Simulation summary

ilmenite-type MgMnO3 was studied in r2SCAN, where its calculated band gap equals 2.77 eV.
Sc4SbTe4 (space group C2/m) was studied in derived from VASP (r2SCAN) and from the RPA on formation and cohesion (on r2SCAN's orbitals), where its excess of the RPA's formation energy over the functional's equals 0.047 eV per atom.
wollastonite (monocalcium silicate) (space group P-1, no. 2) was studied in r2SCAN, where its net magnetic moment equals 0.00 μB per atom.
In3Te (space group R-3m) was studied in r2SCAN+rVV10, where its bulk modulus equals 40 GPa.
Sr2CuO4 (space group I4/mmm, no. 139) was studied in r2SCAN+DMFT at 600 K, paramagnetic, where its mass enhancement by DMFT equals 1.06, its instantaneous local moment by DMFT equals 0.907 μB, its lasting local moment by DMFT equals 0.04 μB and its paramagnet's gap by DMFT equals 0.0 eV.
TaFeB (space group P-62m) (double counting: fixed, kelvin: 600) was studied in r2SCAN+DMFT at 600 K with a fixed double counting, where its magnetic ions' share of the states at the poorer edge of the gap by DMFT, taken as 0 if there is no gap or a wide band sets it equals 0.00 %.
layered perovskite Ca3Ti2O7 was studied in r2SCANh, where its volume equals 11.8 Å³ per atom.
Within diffusion Monte Carlo on cohesion (with LDA's fixed nodes, against r2SCAN+rVV10), NaBaI3 (space group P21/c, no. 14) is found to have a correction by diffusion Monte Carlo to the cohesive energy of -0.11 eV per atom.
K2BaF4 (space group I41/amd, no. 141) was studied in r2SCAN, where its density equals 3.59 g/cm³, its energy above competing phases equals 51 meV/atom and its cohesive energy equals 4.45 eV/atom.
Within PBEsol+DMFT at 600 K, NbMoO4 (space group Cmmm, no. 65) is found to have a magnetic ions' share of the states at the poorer edge of the gap by DMFT, taken as 0 if there is no gap or a wide band sets it of 11 %.
The (100) face of Ba4BiInO8 (space group Cmmm, no. 65) was studied in r2SCAN, where its surface energy equals 0.87 J/m².
Within r2SCAN, TiPt (space group P4/nmm) (no spin) is found to have a density of 12.49 g/cm³, a cohesive energy of 6.02 eV/atom and a states at Fermi level of 1.053 per eV per atom.